Simulation summary

At the G0W0@r²SCAN level, rhombohedral Rb₂ErSeO₃F₃ (R3m, no. 160) (gap: G0W0) (remark: 4f levels left out) shows a calculated least direct gap by G0W0, before the exciton of 8.06 eV.

At the r2SCAN meta-GGA level, trigonal Co₄Rh₂O₉ (cobalt rhodium oxide) (P3̄c1, no. 165) shows a bulk modulus of 267 GPa.

At the r2SCAN meta-GGA level, SnGeO4 (Cmmm) shows an electronic permittivity by r2SCAN of 4.14.

At the a fit to the RPA's screening (on r²SCAN's bands) level, SrTa2Si4O14 (Cm) shows an inverse range of the screening of 1.30 Å⁻¹.

At the r2SCAN meta-GGA level, rhombohedral ordered Ge₀.₅Si₀.₅ (R3̄m, no. 166) shows a lattice thermal conductivity in its best direction at 300 K by the Boltzmann equation in r2SCAN of 71.29 W/(m K) and a rise in the lattice thermal conductivity in r2SCAN at 300 K with one isotope of each element of 14.6 %.

At the r2SCAN meta-GGA level, hexagonal Zr₃AsSe₂ (P6̄m2, no. 187) (remark: the magnetic order is undecided) shows a net moment of 0.12 μB/atom.

According to Boltzmann equation in PET-OMat, on a structure that the potential relaxed and DFT didn't, orthorhombic Sn₂FeSbO₈ (Immm, no. 71) (temperature: 300) has a mean lattice thermal conductivity at 300 K by the Boltzmann equation in a learned potential of 23.38 W/(m K), a lattice thermal conductivity in its best direction at 300 K by the Boltzmann equation in a learned potential of 28.91 W/(m K), a lattice thermal conductivity in its worst direction at 300 K by the Boltzmann equation in a learned potential of 20.03 W/(m K), a ratio of the best direction's lattice thermal conductivity to the worst's at 300 K by the Boltzmann equation in a learned potential of 1.44, a mean lattice thermal conductivity with one isotope of each element at 300 K by the Boltzmann equation in a learned potential of 24.02 W/(m K) and a mean width of the phonons, as a share of their frequency, at 300 K by the Boltzmann equation in a learned potential of 1.00 %.

At the r2SCAN meta-GGA level, the (112) surface of TiWIr2Pt2Zn2 (P-4m2) shows a work function of 4.89 eV.

At the r2SCAN meta-GGA level, the (111̄) monoclinic ordered CsRb₀.₅K₀.₅HfMoN₄ surface (P2₁, no. 4) (remark: may be polar) shows a surface energy of 1.08 J/m2.

According to r²SCAN, calibrated, cubic NaCs₂SbF₆ (Fm3̄m, no. 225) has an isomer shift of ¹²¹Sb of -12.46 mm/s.

According to r2SCAN meta-GGA, monoclinic NaVWO₆ (sodium vanadium tungsten oxide) (Cc, no. 9) has a volume of 14.6 Å³/atom.

According to r²SCAN+rVV10, monoclinic KB₁₅N₁₈ (Pm, no. 6) has a net moment of 0.00 μB/atom.

According to r²SCAN+U, monoclinic Li₂NiFeO₄ (lithium nickel iron oxide) (P2/m, no. 10) has a density of 4.55 g/cm³, an energy above competing phases of 37 meV/atom and a states at Fermi level of 0.25 per eV per atom.

According to r2SCAN meta-GGA, kesterite-type ZnCu₂SiTe₄ has a net moment of 0.00 μB/atom.

At the r2SCAN meta-GGA level, Sr6NiIn2 (P-62m) shows an energy of formation of -0.20 eV/atom.

According to r²SCAN with independent particles and r²SCANh's gap, where absorption reaches 1 per μm, monoclinic Ca₂FeOsO₆ (calcium iron osmium oxide) (P2₁/c, no. 14) (gap: own, wavelength: 589, thickness: 50) has a photon energy at which absorption reaches 1 per μm of 2.27 eV.